Computed values

Calculations on Re1 Ti1 W2 (space group Immm) with DFT (PBEsol) yield an average volume per atom of 15.2 Å^3/atom.

Calculations on Co2 Ru1 Sn2 (space group Pmma) with r2SCAN meta-GGA yield a max. atomic moment of 1.30 μ_B, a net magnetization of 0.47 T, an absolute spin polarisation at the Fermi level of 53 % and an energetic preference for ferromagnetism over the lowest-lying alternative ordering of 9 meV per magnetic atom.

With the study of a defect (r²SCAN, against HSE06's band edges), we obtain for a H_i center in Ba1 O12 Sr3 Ti4 (space group I4mm) a ΔH_f of the defect at E_F = E_VBM + E_g/2 in its most favorable growth limit of 0.44 eV.

Calculations on Co2 Ga1 Hf1 (space group Fm-3m) with r2SCAN meta-GGA yield a mean E_vac for a set of vacancies of 1.27 eV.

Calculations on CdSiAsP (space group Cc) with r²SCAN+rVV10 yield a formation enthalpy of -0.23 eV per atom.

With r2SCAN meta-GGA, we obtain for Mg5 Pd6 Y1(1 2 1) surface (space group Cmmm) an electron work function of 3.90 eV.

Calculations on Cd1 Mg2 S5 Zn2 (space group I-4m2) with HSE06 hybrid DFT yield a magnetic moment of 0.00 μ_B/atom.

With HSE06 hybrid DFT, we obtain for AgRhS2 (space group P21/m) a calculated band gap of 1.62 eV.